r2SCAN+rVV10 run on Cs₃LiPu₂S₆ (C2/m, #12) finished: electron mass (along a) = 7.7 m_e, electron mass (along b) = 11 m_e
r2SCAN+U run on CuMnO₃ (P-1, #2) finished: electron mass (at 20° from [101]) = 0.57 m_e, electron mass (at 11° from [10−1]) = 1.3 m_e, electron mass (at 20° from b) = 4.7 m_e
r2SCAN+rVV10 run on CsRbSiTe2S (C2/m) finished: electron mass (at 14° from [101]) = 0.77 m_e, electron mass (along b) = 1.2 m_e, electron mass (at 9° from [10−1]) = 1.9 m_e
DFT (r2SCAN) run on LiPoO₂Br (P2₁/m, #11) finished: electron mass (along b) = 0.46 m_e, electron mass (at 16° from a) = 2.4 m_e, electron mass (at 16° from the normal to the ab plane) = 5.2 m_e
DFT (r2SCAN) run on KZnBr₃·2H₂O (P2₁/c, #14) finished: electron mass (at 19° from the normal to the bc plane) = 0.36 m_e, electron mass (at 19° from c) = 0.43 m_e, electron mass (along b) = 0.44 m_e
r2SCAN+U run on TlUGeO5 (C2/c) finished: electron mass (along b) = 2.1 m_e, electron mass (at 6° from a) = 3.4 m_e, electron mass (at 6° from the normal to the ab plane) = 9.0 m_e
r2SCAN+U run on CoTi₂O₂(PO₄)₂ (P2₁/c, #14) finished: electron mass (along b) = 4.5 m_e, electron mass (at 29° from the normal to the bc plane) = 7.0 m_e, electron mass (at 29° from c) = 21 m_e
DFT (r2SCAN) run on KBr₂F₁₁ (I4/mcm, #140) finished: electron mass (in the ab plane) = 2.5 m_e, electron mass (along c) = 15 m_e
DFT (r2SCAN) run on NaTbF4 (I41/amd) finished: electron mass (in the ab plane) = 0.55 m_e, electron mass (along c) = 0.56 m_e
r2SCAN+rVV10 run on AlPSe4 (I222) finished: electron mass (along c) = 0.55 m_e, electron mass (along b) = 0.76 m_e, electron mass (along a) = 1.1 m_e
r2SCAN+U run on AlTiW₂O₈ (P-1, #2) finished: electron mass (at 4° from [1−10]) = 1.8 m_e, electron mass (at 2° from [110]) = 4.2 m_e
r2SCAN+rVV10 run on C₁₄H₂₈Li₄O₂₀ (P-1, #2) finished: electron mass (at 17° from c) = 31 m_e
r2SCAN+rVV10 run on PbTcI₆ (C2/m, #12) finished: electron mass (along b) = 5.1 m_e, electron mass (at 11° from c) = 6.1 m_e, electron mass (at 11° from the normal to the bc plane) = 9.0 m_e
r2SCAN+rVV10 run on Cs2BaNpSe4 (P2/m) finished: electron mass (along b) = 4.8 m_e, electron mass (at 9° from a) = 6.5 m_e, electron mass (at 9° from the normal to the ab plane) = 19 m_e
DFT (r2SCAN) run on Na₄MgH₆ (Cc, #9) finished: electron mass (at 19° from [101]) = 1.2 m_e, electron mass (along b) = 1.2 m_e, electron mass (at 8° from [10−1]) = 2.0 m_e
DFT (r2SCAN) run on CsLiZn₂H₆ (C2/c, #15) finished: electron mass (along c) = 0.27 m_e, electron mass (along b) = 0.84 m_e, electron mass (normal to the bc plane) = 0.91 m_e